* tetragonal Ba2Ni3O2Sb2 in I4/mmm: HSE06 (remark: doubtful) net magnetic moment 0.01 μB per atom
* Mn3Si in P63/mmc, on the lattice of Mn3Ge: r²SCAN calculated band gap 0.00 eV [measured: unstrained Mn3Si (Fm-3m): band gap = 0 eV (metallic, no gap)]
* tetragonal Cs2F4I2Sn in I4/mmm: GGA-PBEsol mean electron effective mass 0.47 electron masses
* hexagonal BePRb in P63/mmc: GGA-PBEsol volume 21.9 Å³ per atom
* tetragonal BInSb4Sc2 in P-4m2: r²SCAN volume 30.7 Å³ per atom
* W2MoAl7Co in Cm: r²SCAN elastic Debye temperature 455.3 K
* tetragonal Pt3Ti5 in P4/mmm: GGA-PBEsol volume 15.5 Å³ per atom
* tetragonal CSe2 (carbon diselenide) in P42/mnm: HSEsol mean electron effective mass 1.20 electron masses